Within rev-vdW-DF2, the band of the Al-O stretch of OH bonded to Al (one mode per cell) at the reacting site after the step Al-O-H* + HfCl4 → Al-O-HfCl3* + HCl (earlier: AlMe3 monomer binds at O-H and loses Me as CH4, then H2O replaces the grafted group's Me with OH, releasing CH4 (twice)) on hydroxylated α-cristobalite SiO₂(101) (single silanols, 4.9 OH/nm²) (1.6 nm² cell) (remark: not checked against measurements; the product may have lower forms; less sure, as it couples to atoms that were held) is found to have an IR band intensity per simulation cell (electric field along the surface normal) of 18 km/mol.